crystal; space group; system; method; substitution energy [eV]
tetragonal Au₂In; I4/mmm; substitutional Pd impurity at the Au site, 1/18 substitution; r²SCAN+rVV10; -0.54
orthorhombic Pb₃O₄; Pbam; substitutional Br impurity at the Pb site (site 2 of 2), 1/12 substitution; PBEsol; 3.09